First-principles data

formula, functional, remark, calculated optical band gap (Tauc) [eV], index of refraction (n) for 633 nm light
"a-SiON (36.4 at.% Si, 45.2 at.% O and 18.4 at.% N)", r²SCAN with HSE06's shift, a learned potential made the glass, 5.09, 1.622
"a-SiAlON (31.6 at.% Si, 7.9 at.% Al, 31.5 at.% O and 29 at.% N)", r²SCAN with HSE06's shift, a learned potential made the glass, 4.91, 1.790
"a-LaAlON (22.5 at.% La, 20.8 at.% Al, 40.3 at.% O and 16.4 at.% N)", r²SCAN with HSE06's shift, a learned potential made the glass, 3.68, 2.086
"a-HfSiAlON (13.2 at.% Hf, 11.4 at.% Si, 11.1 at.% Al, 61.1 at.% O and 3.2 at.% N)", r²SCAN with HSE06's shift, a learned potential made the glass, 5.39, 1.807